* neutral Al atom interacting with a neutral Cr atom in vacuum, zero of energy at infinitely separated atoms, lowest electronic state obtained: scalar-relativistic LDA (remark: not checked against measurements) V(r = 1 Å) 61.99 eV, V(r = 1.1 Å) 38.35 eV, V(r = 1.2 Å) 24.16 eV, V(r = 1.3 Å) 15.46 eV, V(r = 1.4 Å) 9.967 eV, V(r = 1.5 Å) 6.409 eV
* tetragonal P42/nmc ZrO2 co-doped with Nb on 12.5% of cation sites and N on 6.25% of anion sites, cell and ions relaxed to zero stress, single Zr28Nb4O60N4 SQS cell: r2SCAN+rVV10 average Bader charge of Nb 2.72 e, average Bader charge of Zr 2.69 e, average Bader charge of O -1.33 e, average Bader charge of N -1.54 e
* neutral Ge atom interacting with a neutral La atom in vacuum, lowest-energy state found, zero impact parameter, as a function of c.m. collision energy: scalar-relativistic r2SCAN (remark: not checked against measurements) closest-approach distance at 1000 eV 0.666 Å, closest-approach distance at 3000 eV 0.4716 Å
* In-Ga-Zn oxide (amorphous, 5:1:3 metal atomic ratio), O atom (bonded to 2 In and 2 Zn; 3.20 Å from the defect) at interstitial H (charge -1; as a hydroxyl; nearest metals Zn at 2.6 Å, In at 2.6 Å, Zn at 3.0 Å, In at 3.0 Å and In at 3.2 Å): r2SCAN meta-GGA (remark: not checked against measurements; a learned potential made the glass; it may ionize in a larger cell; metals trap two of the electrons, and in HSE06 such forms are almost never as stable as charge +1; includes a lasting rearrangement of the glass; without the cell's charged background, about 0.2 eV higher per unit of positive charge; with the core hole its sign may differ) initial-state O 1s binding energy relative to the average for oxygen in the defect-free film -0.11 eV, defect-induced initial-state shift in the O 1s binding energy of the same atom 0.21 eV